Computed values

Crystal; Space group; System; Method; Calculated band gap [eV]
MgPbSSe; P-6m2; -0.8% biaxial strain in the (0001) plane; GW (G₀W₀@PBE); 0.89
C7H8Cl2O4; C2, No. 5; -; r²SCAN0; 6.40
In3GaP3Bi; Cm, No. 8; -; sX-LDA; 0.00
Pt5Ni3; Cmmm; spins ferromagnetic; WC; 0.00
Sn4NiPd2; R-3m, No. 166; -; HSE06; 0.00
CaRb2Se2O8; R-3m, No. 166; -; HSE06; 6.00
Cs4Au2PBi; Amm2, No. 38; -; HSE06; 1.51
Co2RhAl; P4/mmm; -; HSE06; 0.00